The reaction aniline → C6H7N* (in which its C bonds to the surface's O) on Ru(0001) surface covered by a quarter monolayer of oxygen on hcp sites in a (2×2) pattern (supercell area 1.01 nm², p<sub>gas</sub> = 10 Pa) was studied in transition-state theory on r2SCAN+rVV10 (remark: this method missed its lab check on sticking probabilities; with estimated vibrations), where its log10 of the pre-exponential factor for the reaction from the adsorbed state in s⁻¹ at 250 °C equals 11.9 and its base-10 logarithm of the unimolecular rate constant from the adsorbed state in s⁻¹ at 250 °C equals 1.4. Within harmonic transition-state theory on rev-vdW-DF2, the reaction HCl* → Cl* + H* on Si-terminated C54-TiSi2(111) precovered with 8.8 Si per nm² (1.36 nm² cell) (remark: this method missed its lab check on clean surfaces' barriers) is found to have a lg(k<sub>fwd</sub>/s⁻¹) at 200 °C of 9.1, a lg(k<sub>fwd</sub>/s⁻¹) at 300 °C of 9.6, a lg(k<sub>fwd</sub>/s⁻¹) at 400 °C of 9.9, a log10 of the backward rate constant in site⁻¹ s⁻¹ at 300 °C and unit coverages of 2.3 and a log10 of the fraction of gas-phase collisions with the surface that lead to reaction at 300 °C of -2.5. A Ga atom (bonded to 5 O at 1.86 to 2.14 Å) in amorphous oxide with a metal composition of In:Ga:Zn = 4:2:3 (melt-quench model no. 3, without defects) was studied in LAK on r2SCAN geometries (remark: such values missed their lab check; a learned potential made the glass), where its ⁷¹Ga NMR quadrupolar coupling parameter C_Q equals -18.3 MHz. Within r2SCAN+rVV10, an N atom (in C2H7AlN; bonded to 2 H and Al; accepting 2 H bonds from N, donating an H bond to N) of the adsorbed product of the step N-AlEt2* + NH3 → N-AlEt(NH2)* + C2H6 (earlier: AlEt3 monomer binds at N-H and loses Et as C2H6) on AlN(10-10) slab with each top Al terminated by a single NH<sub>2</sub> and each top N by a single H (coverage = 1.08/nm2) (remark: the product may have lower forms) is found to have a smallest bond length d(N–H) of 1.01 Å, a length of the longest nitrogen–hydrogen bond of 1.02 Å, a nitrogen–aluminum bond length of 1.84 Å, a shortest d(H···A) of the accepted N–H···A hydrogen bonds of 2.10 Å, a H···N distance of the donated hydrogen bond of 2.23 Å and a perpendicular height above the outermost heavy atom of the adsorbate-free substrate of 0.9 Å. gaseous SiBrI (name: bromoiodosilylene) was studied in binary-encounter-Bethe (BEB) theory on Hartree-Fock orbitals with an ωB97M-V threshold (remark: not checked against measurements), where its total ionisation cross section σ<sub>ion</sub> for 70 eV electrons equals 12.4 Å², its total ionisation cross section σ<sub>ion</sub> for 100 eV electrons equals 11.3 Å², its total ionisation cross section σ<sub>ion</sub> for 200 eV electrons equals 8.22 Å², its total ionisation cross section σ<sub>ion</sub> for 500 eV electrons equals 4.49 Å² and its total ionisation cross section σ<sub>ion</sub> for 1000 eV electrons equals 2.64 Å². A Ga atom (bonded to 4 O; 3.35 Å from the defect) at an O vacancy holding one H (charge +1; as H on metal; the missing O was bonded to 1 Ga and 2 Zn; nearest metals Ga at 1.9 Å, Zn at 2.0 Å, Zn at 2.3 Å, In at 3.0 Å and Ga at 3.4 Å) in amorphous In-Ga-Zn oxide (In:Ga:Zn = 5:1:3) was studied in HSE06 on r2SCAN geometries (remark: such values missed their lab check; a learned potential made the glass), where its ⁷¹Ga NMR quadrupolar coupling parameter C_Q equals 19.2 MHz. The O atom (of those within 4 Å) whose 1s level changes most at an O vacancy (charge +2) in amorphous In<sub>2</sub>O<sub>3</sub> (a-In<sub>2</sub>O<sub>3</sub>) was studied in DFT (r2SCAN) (remark: such values missed their lab check; a learned potential made the glass; some sites aren't minima in HSE06; some sites include a lasting rearrangement of the glass), where its average absolute ¹⁷O quadrupole coupling constant C_Q for 16 sites equals 3.36 MHz, its min abs(C_Q) of ¹⁷O over 16 sites equals 1.46 MHz, its ¹⁷O C_Q magnitude (max of 16 sites) equals 6.19 MHz, its SD (1σ) of abs(C_Q) for ¹⁷O over 16 sites equals 1.49 MHz, its size of the quadrupole coupling C_Q of ¹⁷O (mean over the 9 sites where it's bonded to 3 In) equals 4.29 MHz and its size of the quadrupole coupling C_Q of ¹⁷O (mean over the 7 sites where it's bonded to 4 In) equals 2.16 MHz. Within HSE06 on r2SCAN geometries, an H atom (of a hydroxyl; nearest O at 1.005 and 1.66 Å; its O has Ga at 1.89 Å (which has 4 O), Zn at 2.04 Å (5 O)) at interstitial H (charge +1; as a hydroxyl; nearest metals Zn at 2.3 Å, Ga at 2.4 Å, Zn at 2.9 Å, Zn at 3.0 Å and In at 3.0 Å) in amorphous oxide with a metal composition of In:Ga:Zn = 2:1:1 (remark: such values missed their lab check, which had only other elements; a learned potential made the glass; the structure isn't a minimum in HSE06) is found to have a ²H C_Q of 0.185 MHz and an EFG asymmetry parameter η of 0.06. Within r2SCAN+rVV10, the reaction Hf* + F* + SiCl4(g) → HfCl* + SiFCl3(g) at the added Hf atom (originally bonded to 6 F) on HfF4(100) with one added HfF4 unit (1.52 nm² cell) (remark: not checked against measurements) is found to have a ΔE of ligand uptake of -0.29 eV. Within PBE0-D3(BJ), the gas-phase reaction Si(CH3)3(N(C(CH3)(NCH3))(CH3)) → Si(CH3)(N(C(CH3)(NCH3))(CH3)) + C2H6 (remark: not checked against measurements) is found to have an enthalpy of reaction at 298 K of 159.9 kJ mol⁻¹ and a ΔS<sub>rxn</sub> (298 K, 1 bar) of 165 J/(mol K). the silicon nitride wet-etch step in which H2O cleaves the Si-N bond of the model cluster Si(OH)<sub>3</sub>-NH<sub>2</sub> in aqueous solution (+2 explicit H2O, pure H2O, associative) was studied in LC-ωPBE-D3(BJ)/SMD//B3LYP-D4 (remark: this method missed its lab check; the change with temperature is unreliable; ωB97M-V's Si-N barriers are far below those from measured etch rates), where its log10 of the Eyring rate constant per bond (s⁻¹) in pure water at 80 °C equals 3.3 and its log10 of the Eyring rate constant per bond (s⁻¹) in pure water at 160 °C equals 3.3. Within RPBE//r2SCAN+rVV10, the reaction O-H* + SiMe3(OEt) → O-SiMe3* + EtOH (first ligand exchange) on α-Al<sub>2</sub>O<sub>3</sub>(0001), hydroxylated, 15.3 bridging OH groups/nm² (1.37 nm² simulation cell) (remark: not checked against measurements) is found to have a reactant adsorption energy (negative if bound) of 0.30 eV, a reaction energy from separated reactants to separated products of 2.19 eV, a reaction energy at the most stable site found, from separated reactants to separated products of 0.81 eV, a ΔE<sub>rxn</sub> from the separated reactants to the adsorbed products, prior to desorption of 2.28 eV and a desorption energy of the gaseous product of -0.10 eV. polar orthorhombic (Pca21) HfO2 with N on 1.56% of the anion sites and F on 1.56% of the anion sites (no external stress, supercell composition Hf<sub>32</sub>O<sub>62</sub>NF) was studied in DFT (r2SCAN) (remark: not checked against measurements), where its Hill bulk modulus, B<sub>H</sub> equals 223 GPa and its modulus of rigidity (Hill average) equals 117 GPa. Within r2SCAN+rVV10, (Y_Zr, V_O) defect pair at the 180° domain wall parallel to (010) in the polar orthorhombic Pca2₁ phase of ZrO<sub>2</sub> (DW with no tetragonal-mode reversal or polar-layer shift, charge state +1, complex at (0, 0, 0) and (-0.25, -0.25, 0.25) of the nonpolar parent, 3-coordinate O site, 54 Å² of DW per complex) (remark: not checked against measurements; the wall slides freely from some places; uncorrected for its images' field, which can attract the wall) is found to have an E<sub>b</sub> to the domain wall (positive if attractive) of 1.080 eV. An O–Zn defect pair (OP–ZnGa) in 3C-GaP (total spin moment of 1 μB in the -1 charge state and 0 μB in the -2 charge state) was studied in HISS (remark: one charge is never the lowest (negative U); the pair isn't bound at some charges; one vibration describes it poorly; from an extrapolated curve; such barriers missed their lab check, and real ones can be far lower), where its classical hole capture barrier at charge -2 from the configuration coordinate diagram equals 0.51 eV. Within optB88-vdW//r2SCAN+rVV10, HfCl4 adsorbed on a full inhibitor layer of hexanethiol (bound by HexSH → C6H13S* + ½ H2; 6.1 per nm²) on W(110) (clean surface) (1.48 nm² periodic slab model) (remark: not checked against measurements) is found to have a ΔE<sub>ads</sub> for the molecularly adsorbed state (negative = stable) of -0.33 eV. Within ωB97X-D3(BJ), the gas-phase reaction CH3CH2OH + Si(O)(OSiH3)2 → Si(OH)(OSiH3)2(OCH2CH3) (second reactant: a molecular model of a silanone, which is an Si=O; surface modeled: silica) is found to have a Hirshfeld atomic charge of the silicon at the reaction centre in the product of 0.59 e. Within DD-PBE0 on HSE06 geometries, a vacancy–H defect pair (V<sub>In</sub>–H<sub>i</sub>) in monoclinic InGaZnO<sub>4</sub> in P2/m, monoclinic (Ga and Zn ordered in rows, charge -1, spin 1/2, on the In site with 6 O at a mean 2.19 Å, about Cs symmetry, nucleus: Ga with 5 O at 1.87 to 2.17 Å, 4.8 Å from the atom with the most spin, mean of 2 alike) (remark: the isotropic part lacks core polarization) is found to have a Fermi contact term for ⁶⁹Ga of -3.02 MHz and a dipolar hyperfine coupling T(⁶⁹Ga) (A∥ = A<sub>iso</sub> + 2T) of 0.21 MHz. Within PBE0-D3(BJ), the gas-phase reaction S(OH)2 → S(OH) + OH is found to have a length of the S-O bond to the dissociating ligand before dissociation of 1.637 Å, a Σ(Wiberg-Mayer bond orders) to the leaving ligand of 0.92, a k<sub>rel</sub> (relaxed force constant) of the bond undergoing dissociation of 420 N/m, a q<sub>Bader</sub>(leaving ligand) in the reactant of -0.56 e and a vertical bond dissociation energy, electronic energy only of 318 kJ mol⁻¹. Within rev-vdW-DF2, Pt_6 on single-layer MoS<sub>2</sub> (lowest-energy isomer identified, without surface reaction) (remark: the same calculation in r2SCAN+rVV10 missed its lab check) is found to have a binding energy per atom relative to isolated adatoms (positive = bound) of 1.03 eV, a dissociation energy for loss of one atom as an isolated adatom of 1.54 eV, a per-atom energy with the bulk metal as zero of 1.80 eV, a fragmentation energy into adsorbed clusters of 4 and 2 atoms of 2.41 eV and a fragmentation energy into adsorbed clusters of 3 and 3 atoms of 2.93 eV. the gas-phase dissociative ionization e⁻ + RhMe(CO)3 → RhMe(CO)2 + CO⁺ + 2 e⁻ was studied in ωB97M-V//ωB97X-D3(BJ) (remark: not checked against measurements), where its thermochemical threshold at 0 K equals 15.61 eV. Within harmonic transition-state theory on r2SCAN+rVV10//rev-vdW-DF2, the surface reaction COH_ads → CO_ads + H_ads on Al<sub>3</sub>Sc(111), Al/Sc termination (remark: the same calculation in rev-vdW-DF2 missed its lab check on barriers) is found to have a lg(k<sub>fwd</sub>/s⁻¹) at 200 °C of 8.0, a lg(k<sub>fwd</sub>/s⁻¹) at 300 °C of 8.9, a lg(k<sub>fwd</sub>/s⁻¹) at 400 °C of 9.6 and a log10 of the backward rate constant in site⁻¹ s⁻¹ at 300 °C and unit coverages of -1.9. Co diffusion by exchange with a vacancy in tetragonal WSi<sub>2</sub> in I4/mmm, tetragonal (substituting for Si, as a complex with a vacant Si site) was studied in DFT (r2SCAN) (remark: this method missed its lab check; may not be converged with the cell's size; the lone guest isn't fully relaxed), where its E<sub>a</sub> for diffusion at constant c<sub>v</sub> equals 0.62 eV. Within r2SCAN + Boltzmann transport with a constant relaxation time, ZrRuSi in P-62m (r2SCAN structure) (remark: this method missed its lab check on Hall coefficients for a constant mean free path; so anisotropic that a polycrystal's value can lie far from the mean) is found to have a weak-field ordinary Hall coefficient at 295 K with the magnetic field along the a axis of -1.03 ×10⁻¹⁰ m³/C, a low-field ordinary Hall coefficient R<sub>H</sub> at 295 K for B ∥ c of -7.03 ×10⁻¹⁰ m³/C and an orientation-averaged normal Hall coefficient at 295 K (low field, negative for n-type conduction) of -3.03 ×10⁻¹⁰ m³/C. Within DFT (r2SCAN), a Cl–vacancy defect pair (ClS–VS) in 2H-WS<sub>2</sub> (2H stacking, cell parameters taken from experiment, defect charge -1) (remark: such values missed their lab check, which had only other elements) is found to have an initial-state chemical shift of the tungsten 4f binding energy for one atom 3.7 Å from the centre of the defect, referenced to the perfect lattice of -0.49 eV. One H2O molecule in amorphous carbon-doped silicon oxide (SiCOH) with a methyl/Si molar ratio of unity (represented by Si<sub>22</sub>C<sub>22</sub>O<sub>33</sub>H<sub>66</sub>) (energetically preferred site in one glass model, centered 2.51 Å from the nearest atom of the unperturbed network, closest approach H–O at 2.07 Å) was studied in rev-vdW-DF2 on r2SCAN+rVV10 geometries (remark: not checked against measurements; the glass is a bond-switching model), where its incorporation energy E<sub>inc</sub> (free-gas reference, negative means bound) equals -0.53 eV. Within ωB97M-V without VV10//ωB97X-D3(BJ), gaseous AsHI (name: hydridoiodoarsenic) (remark: not checked against measurements) is found to have an isotropic static electronic polarizability of 10.2 Å^3. Within RPBE//rev-vdW-DF2, CH<sub>3</sub>O overlayer on tetragonal MoSi<sub>2</sub>(112) with Si termination (periodic surface cell of 1.24 square nanometres) (remark: not checked against measurements; the surface itself rearranges) is found to have an average formation energy ΔE<sub>form</sub> per adsorbed species at 6.5 adsorbates/nm², with gaseous CH<sub>4</sub>, H<sub>2</sub>O and H<sub>2</sub> as references of 0.63 eV, an average formation energy ΔE<sub>form</sub> per adsorbed species at 7.3 adsorbates/nm², with gaseous CH<sub>4</sub>, H<sub>2</sub>O and H<sub>2</sub> as references of 0.75 eV and an average formation energy ΔE<sub>form</sub> per adsorbed species at 9.7 adsorbates/nm², with gaseous CH<sub>4</sub>, H<sub>2</sub>O and H<sub>2</sub> as references of 1.08 eV. Within a collision-limit estimate on r2SCAN-D4//PBE0-D3(BJ), the gas-phase reaction [MoF4]2 → 2 MoF4 (remark: not checked against measurements; a ground state's spin is unsure) is found to have a log10 of the upper limit to the high-pressure-limit rate constant (s⁻¹) at 200 °C of 7.5, a log10 of the upper limit to the high-pressure-limit rate constant (s⁻¹) at 300 °C of 9.3 and a log10 of the upper limit to the high-pressure-limit rate constant (s⁻¹) at 400 °C of 10.6. bulk GaAs (F-43m) in which 3.7% of the gallium sites are occupied by magnesium (impurity density 8.1×10²⁰ cm⁻³) (neutral dopants on a regular lattice, r2SCAN cell of the dopant-free crystal, SOC off) was studied in TASK on r2SCAN geometries (remark: not checked against measurements), where its carrier group velocity at the Fermi surface divided by that of the pristine host band, corrected for the array's zone folding equals 0.93, its spectral weight retained by the unfolded band at E<sub>F</sub> equals 93 %, its fraction of the band's weight on magnesium at the Fermi surface equals 0.7 % and its host band weight on the substitution site before doping (at the Fermi surface) equals 1.0 %. the antipolar Pbca polymorph of Hf<sub>0.5</sub>Zr<sub>0.5</sub>O<sub>2</sub> co-substituted with gadolinium (6.25% of metal sites) and silicon (3.12% of metal sites) and compensated by oxygen vacancies (1.56% of oxygen sites) (fully relaxed, single Zr<sub>15</sub>Hf<sub>14</sub>Gd<sub>2</sub>SiO<sub>63</sub> SQS) was studied in HSE06 on r2SCAN+rVV10 geometries (remark: not checked against measurements), where its ΔE vs. Pca2_1 equals 0.5 meV per formula unit. Within ωB97M-V/SMD//B3LYP-D4, hydrolytic cleavage of the silicon–oxygen bond of the SiO<sub>2</sub> model compound Si(OSiH<sub>3</sub>)(OH)F-OSiH<sub>3</sub> facilitated by aqueous H<sub>3</sub>PO<sub>4</sub> (explicit solvation by 3 further H2O, 1 mol dm⁻³ etchant, by an associative mechanism) (remark: this method missed its lab check; the change with temperature is unreliable) is found to have a Gibbs energy of activation at 80 °C taken as the largest increase from the reactants or any preceding minimum of 76.8 kJ mol⁻¹, a log10 of the per-bond transition state theory rate in s⁻¹ at 80 °C in 1 M etchant of 1.5, a Gibbs energy of activation at 160 °C taken as the largest increase from the reactants or any preceding minimum of 94.7 kJ mol⁻¹ and a log10 of the per-bond transition state theory rate in s⁻¹ at 160 °C in 1 M etchant of 1.5.